First-principles data

| formula | symmetry | case | theory | remark | result |
|---|---|---|---|---|---|
| hexagonal-diamond Ge | - | (10-10) biaxial strain, ε = +2.4% | GFN1-xTB (tight binding) | - | strain energy per atom 10.75 meV atom⁻¹; average in-plane stress (σxx + σyy)/2 (tensile > 0) 2.893 GPa |
| TiSrO3 | Amm2 | [001] axis strained uniaxially by +3% | DFT (LDA) | doubtful | strain energy per atom 8.386 meV atom⁻¹; σ_uniaxial (tensile > 0) 7.230 GPa |
| In3NPAs | Cm | [001] axis strained uniaxially by -0.8% | DFT-PBE | - | strain energy per atom 0.249 meV atom⁻¹; σ_uniaxial (tensile > 0) -0.403 GPa |
| ZnCdMg2O4 | P3m1 | (11-20) biaxial strain, ε = -2% | WC | - | strain energy per atom 3.945 meV atom⁻¹; average in-plane stress (σxx + σyy)/2 (tensile > 0) -2.285 GPa |